{"formula": "grain-boundary diffusion of Ru vacancies along the Σ3 (111)[1-10] symmetric tilt boundary of CsCl-type RuAl", "xc": "PBEsol", "remark": "not checked against measurements", "segregation energy from the same defect in bulk RuAl (negative if bound) [eV]": -0.78}